Computed values

Compound & Symmetry & Functional & Theoretical cell absorber E$_g$ [eV] & experiment \\
\hline
lithium indium telluride & No. 115 & HSE06, with r2SCAN's spin-orbit correction & 1.44 & LiInTe2 (chalcopyrite, I-42d): band gap 1.46 eV \\